With TM, we obtain for the point defect Ge_Al (next to 1 As and 3 P) in Al3AsB2P4 in Cm, monoclinic (1 in 21) a calculated largest E_g near the Fermi energy of 0.656 eV and a calculated energy of the lowest unoccupied state relative to the highest occupied state of 0.000 eV.
With r²SCAN+SOC, we obtain for W substituting for Sc (10-fold site) in Sc3Pd2 in R-3 (1 in 18) a density of electronic states g(E) within roughly 0.4 eV on either side of the Fermi level of 0.961 states/eV per atom.
Calculations on ordered AgIn0.5Ga0.5SeTe in C2, monoclinic with HSE06 yield an a-axis lattice constant of 8.887 Å, a b-axis length of 11.95 Å, a lattice constant c of 6.214 Å, a crystallographic density D_x of 5.715 g/cc, a mean nearest-neighbor separation of 2.579 Å and an angle between the a and c axes of the conventional cell of 134.3 degrees.
Calculations on WRu2Zn in P4/mmm with MACE-MPA-0 (machine-learned potential) yield an arithmetic mean of the Voigt and Reuss shear moduli of 94.76 GPa, an E_VRH of 251.0 GPa, a C11 of 325.4 GPa, a C12 of 220.0 GPa, a C13 of 190.8 GPa and a C33 of 297.2 GPa.
With HSE03, we obtain for the (010) FInO3Se surface in P21/m, monoclinic (10.2 Å film) a calculated direct band gap of 4.855 eV.
With HSE06, we obtain for a nanosheet of PtSSe an ionization potential (IP) of 6.39 eV.
Calculations on a (001) film of AgSnMnTe3 (about 9 Å thick (on the ordered crystal's own axes), with S for the outermost Te) with PBEsol yield a highest spin moment of any atom of 3.813 μ_B.
Calculations on the neutral point defect V_Y in Ca5Mg4Y in P4/mmm, tetragonal (40-atom cell, from the pure elements) with PBEsol (remark: doubtful) yield a formation enthalpy of 0.92 eV.
Calculations on MnFeGe in Pnma with PBEsol yield an a-axis lattice constant of 6.376 Å, a b-axis length of 3.181 Å and a lattice constant c of 7.495 Å.
With HSE06, we obtain for the (100) NiSiZr surface in Imm2, orthorhombic (9.8 Å film) (remark: doubtful: it includes the strain energy of another functional's geometry) a surface formation energy of 2.35 J/m2.
Calculations on the point defect Sr_La in CCoLa in P42/mmc, tetragonal (1 in 8) with r²SCAN yield a ΔE_sub of 1.33 eV.
With HSE06, we obtain for FH11La4 in Cm, monoclinic an alloy formation enthalpy from the P63/mmc parent compounds LaF3 and LaH3 of 10.79 meV/atom.
With PBEsol, we obtain for a (11-20) film of Pt2Zn4AlSi (about 10 Å thick (on the ordered crystal's own axes)) an a-axis lattice constant of 7.234 Å, a b-axis length of 7.971 Å, a mean nearest-neighbor separation of 2.487 Å and a thickness t measured between outermost atomic centres of 8.640 Å.
With BEEF-vdW, we obtain for Sc7WSi16 in C2 (middle pair) (remark: doubtful: it includes the strain energy of another functional's geometry) an energy of the pair relative to the two isolated defects of 0.190 eV.
With PBEsol, we obtain for Nb substituting for Ti in tetragonal SrTiO3 in I4/mcm (1 in 8) a ΔE_sub of 1.09 eV.
Calculations on a nanosheet of SbSe4Ti in C2/m, monoclinic (3 layers) with r²SCAN+D3(BJ) (remark: doubtful) yield an energy of cleavage of 0.32 J/m2.